DFT results

When K₄Mn₃SnCl₁₂ in Im3̄m, cubic is calculated with r²SCAN+U+rVV10, the closest Mn–Cl contact distance is 2.42 Å, the closest Sn–Cl contact distance is 2.70 Å and the closest K–Cl contact distance is 3.62 Å.
When Y₄IrAu₃ in P4/mmm, tetragonal is calculated with DFT-r2SCAN, the closest Y–Ir contact distance is 2.99 Å and the closest Y–Au contact distance is 3.07 Å.